DFT results

Formula	Symmetry	Case	Theory	Result
AgLaSeTe (11-20) surface	R-3m, no. 166	11.8-Å-thick slab	r2SCAN	electron affinity (EA) 2.8 eV
RuBiAs	P21/c	(010) surface, 6.4 Å film	PBEsol	surface energy 1.1 J m-2